DFT results

Task: estimate the HSE06 hybrid DFT result for CaPbF6 (space group R-3).
Answer: theoretical smallest direct gap 4.751 eV

Q: What does DFT (PBEsol) give for In$_{8}$CuAuNi$_{2}$ (space group #89)?
A: The density of states within about 0.4 eV of the Fermi energy is 0.426 states/eV per atom.

Task: estimate the r2SCAN+D3(BJ) result for GaAlS$_{2}$Se (space group #36) (-0.8% equibiaxial strain in (010)).
Answer: cell volume per atom 20.3 A^3/atom

Q: What does MS1 give for TlSbF$_{6}$ (space group #166) (input structure in space group R$\bar{3}$m)?
A: The cell volume per atom is 17.5 A^3/atom.

Task: estimate the PET-OMat-S (machine-learned potential) result for Ga$_{2}$Co$_{4}$MnV (space group #166) (+1.5% equibiaxial strain in (0001)).
Answer: cell volume per atom 12.2 A^3/atom

Q: What does HSE06 hybrid DFT give for 2H-NiSrO$_{3}$ (uniaxial strain ∥ [1$\bar{1}$00]: +3%, transverse dimensions constant)?
A: The nearest-neighbor distance averaged over all atoms is 2.019 angstrom, the shortest Sr–neighbor distance in the first coordination shell is 2.697 angstrom and the longest Sr–X distance (X = first-shell neighbor) is 2.967 angstrom.

Task: estimate the HSE06 hybrid DFT result for InHg$_{2}$RbTe$_{4}$ (space group #23) (remark: doubtful).
Answer: directionally averaged hole effective mass (harmonic mean) 1.184 m_0

Task: estimate the HISS result for MoTiTa$_{2}$Si$_{4}$ (space group #25) (-0.5% axial strain in the [010] direction).
Answer: cell volume per atom 15.0 A^3/atom

Task: estimate the mBEEF result for Be4ZnTe5 (space group I-4m2) (remark: doubtful).
Answer: average electron effective mass 0.38 m_0

Q: What does DFT (PBEsol) give for Al$_{4}$Ni$_{2}$CoIr (space group #8)?
A: The net magnetic moment μ is 0.03 Bohr magnetons per atom.

Q: What does r2SCAN meta-GGA give for Y4In3GaO12 (space group P-1)?
A: The formation energy is -2.90 eV/atom.

Task: estimate the HSE12s result for SnVW$_{2}$S$_{8}$ (space group #44) (-0.75% equibiaxial strain in (010)).
Answer: net magnetic moment μ 0.12 Bohr magnetons per atom